When SiGe (space group #8) (+0.8% uniaxial strain along [010]) is calculated with DFT (LDA), the calculated minimum direct energy gap is 0.834 eV.

We ran PBE+D3(BJ) on zinc-blende copper monochloride (-1.5% biaxial strain in the (110) plane) and found that its calculated minimum direct energy gap is 0.598 eV. When unstrained CuCl (F-43m) is measured, the band gap is 3.5 eV (direct).